Calculated properties

Task: estimate the r²SCAN+rVV10 result for the reaction Ti-O + H2 → Ti-H + H-O of one molecule with one Ti-O bond in SrTiO3 (amorphous) (at one 1.8 Å bond picked as typical, with the attacked Ti bonded to 4 O, and the leaving O to 1 Ti and 4 Sr at angles of 83°, 86°, 106° and 120° to the bond) (remark: this method missed its lab check on reaction energies; a learned potential made the glass; other bonds change too; the search is unsure in glasses with a metal; reducing the cations instead may be far more favourable; the attacked bond doesn't fully break).
Answer: reaction energy relative to the gas-phase molecule and the pristine glass (negative = exothermic) 1.37 eV